gas-phase reaction Hf(CH3O)3Cp + SiH(NH2)3 → HfH(CH3O)2Cp + Si(NH2)3(OCH3), second reactant: a molecular model of a hydride on nitride; surface modeled: silicon nitride; ωB97M-V//ωB97X-D3(BJ) (remark: not checked against measurements); Gibbs free energy of reaction at 200 °C and 1 bar 26.6 kJ/mol; Gibbs free energy of reaction at 300 °C and 1 bar 25.8 kJ/mol; Gibbs free energy of reaction at 400 °C and 1 bar 24.8 kJ/mol